{"compound": "F⁻-promoted Si–O bond hydrolysis of the SiO2 cluster model Si(OSiH3)2F-OSiH3 in water", "system": "3 added explicit waters, c(etchant) = 1 mol/L, along the associative path", "method": "PBE0-D3(BJ)/SMD//B3LYP-D4", "remark": "this method missed its lab check", "free energy of adduct intermediate IM3 with respect to the isolated reactants at 25 °C [kJ/mol]": 54.7}
{"compound": "acidic Si–N hydrolysis (cluster: SiF3-NHBH2, model for: SiBN, etchant: aq. H3O⁺)", "system": "3 added explicit waters, c(etchant) = 1 mol/L, along the associative path", "method": "DLPNO-CCSD(T)/CBS//B3LYP-D4 plus ωB97M-V/SMD solvation", "remark": "this method missed its lab check; probably too high, as the hydronium must stay beside the bond", "free energy of adduct intermediate IM3 with respect to the isolated reactants at 25 °C [kJ/mol]": 48.3, "ΔG(TS4) vs. separated reactants (Si-N breaks, H transfer, 25 °C) [kJ/mol]": 86.7, "free energy of the product complex with respect to the isolated reactants at 25 °C [kJ/mol]": 8.9}
{"compound": "cleavage of the Si–N bond of the silicon nitride cluster model Si(NH2)2(OH)-NHSiH3 by H3PO4 in aqueous solution", "system": "2 added explicit waters, c(etchant) = 1 mol/L, along the associative path", "method": "LC-ωPBE-D3(BJ)/SMD//B3LYP-D4", "remark": "this method missed its lab check", "free energy of adduct intermediate IM3 with respect to the isolated reactants at 25 °C [kJ/mol]": -70.8, "G(TS4) − G(separated reactants) for Si-N cleavage at 25 °C [kJ/mol]": -41.2, "free energy of the product complex with respect to the isolated reactants at 25 °C [kJ/mol]": -54.9}
{"compound": "the aqueous cleavage of the Si-N bond of Si(NH2)2(OH)-NHSiH3 (a cluster model of silicon nitride) by H3PO4 with H3O⁺", "system": "3 further explicit waters, etchant at 1 mol/L, its parts already together, associative path", "method": "LC-ωPBE-D3(BJ)/SMD//B3LYP-D4", "remark": "this method missed its lab check", "free energy of adduct intermediate IM3 with respect to the isolated reactants at 25 °C [kJ/mol]": -75.2}
{"compound": "Si–O bond cleavage in SiF3-OHf(OH)3 (hafnium silicate cluster model) by HF2⁻ in aqueous solution", "system": "3 added explicit waters, c(etchant) = 1 mol/L, along the associative path", "method": "PBE0-D3(BJ)/SMD//B3LYP-D4", "remark": "this method missed its lab check; includes the metal's uptake of water; the metal may hold too few waters; forms with a further bridge, which can be much lower, were left out", "free energy of adduct intermediate IM3 with respect to the isolated reactants at 25 °C [kJ/mol]": -67.4, "G(TS4) − G(separated reactants) for Si-O cleavage at 25 °C [kJ/mol]": -16.0, "free energy of the product complex with respect to the isolated reactants at 25 °C [kJ/mol]": -58.9}
{"compound": "Si–O bond cleavage in SiF3-OAl(OH)2(H2O) (aluminum silicate cluster model) by OH⁻ in aqueous solution", "system": "3 added explicit waters, c(etchant) = 1 mol/L, along the associative path", "method": "ωB97M-V/C-PCM//B3LYP-D4", "remark": "this method missed its lab check; includes the metal's uptake of water; the metal may hold too few waters; forms with a further bridge, which can be much lower, were left out", "free energy of adduct intermediate IM3 with respect to the isolated reactants at 25 °C [kJ/mol]": -84.8, "free energy of the product complex with respect to the isolated reactants at 25 °C [kJ/mol]": -75.1}
{"compound": "bond-breaking attack by aqueous H2O2, whose O–O bond stays intact, on the Ti–O bond of the Ti-silicate model cluster Ti(OH)3–OSi(OH)3", "system": "microsolvated by 3 extra waters, 1 mol/L etchant, metal binds the entering ligand first", "method": "r2SCAN-D4/SMD//B3LYP-D4", "remark": "this method missed its lab check; includes the metal's uptake of water; the metal may hold too few waters; forms with a further bridge, which can be much lower, were left out", "Gibbs energy ΔG at 25 °C of the third intermediate referenced to the separated reactants (uncleaved bond, new ligand other than water at the metal centre) [kJ/mol]": -56.3, "ΔG‡ of TS4 (H transfer) measured from the separated reactants at 25 °C [kJ/mol]": -23.5, "ΔG(INT4) vs. separated reactants, bond intact and a new non-water ligand on the metal, 25 °C [kJ/mol]": -31.4, "relative free energy ΔG of the Ti–O bond-breaking transition state TS5 at 25 °C (separated reactants taken as zero) [kJ/mol]": -18.8, "free energy of the product complex with respect to the isolated reactants at 25 °C [kJ/mol]": -31.5}
{"compound": "aqueous cleavage of the Si-P bond of SiF3-PH2 (a cluster model of phosphorus-doped silicon) by HF", "system": "3 added explicit waters, c(etchant) = 1 mol/L, along the associative path", "method": "ωB97M-V/C-PCM//B3LYP-D4", "remark": "this method missed its lab check", "free energy of adduct intermediate IM3 with respect to the isolated reactants at 25 °C [kJ/mol]": -65.4, "ΔG(TS4) vs. separated reactants (Si-P breaks, H transfer, 25 °C) [kJ/mol]": -42.2, "free energy of the product complex with respect to the isolated reactants at 25 °C [kJ/mol]": -81.9}